First-principles data

| Compound | System | Functional | Remark | Kinetic energy of the departing fragment along the surface normal at t = 245.04 fs [eV] | Kinetic energy of the departing fragment along the surface normal at t = 317.03 fs [eV] |
|---|---|---|---|---|---|
| (001) face of monoclinic HfO₂, reconstructed while bare and then modified by replacing O with 2 Cl at 2.8 per nm² | recoil ejection of HfCl2 from the surface, outward-normal kick to the whole HfCl₂ group incl. shared ligands, 3 Hf-O and 2 Cl-Hf bonds to the surface, Hf 2.27 Å below the highest atom, 1.06 nm² cell, 0 K, one trajectory, 11.56 eV recoil, departing fragment = kicked atoms plus ligands that stayed on them, minus any that broke away | r2SCAN molecular dynamics | may be off, as the trajectory didn't conserve energy well | 0.67 | 0.54 |